compound & case & functional & remark & ferroelectric switching energy barrier [meV per formula unit] & reaction energy of polarization switching, E_final − E_initial, without dopant rearrangement [meV per formula unit] & spontaneous polarization P_s (half the switched charge along c) [μC cm⁻²] \\
\hline
phosphorus-substituted Al₀.₆₇Sc₀.₃₃N in the wurtzite structure at an anion-site concentration of 4.17% & zero external stress, single Al₃₂Sc₁₆P₂N₄₆ SQS cell, concerted ferroelectric switching via layered hexagonal geometry & PBEsol & not checked against measurements & 116.9 & 2.9 & 108.0 \\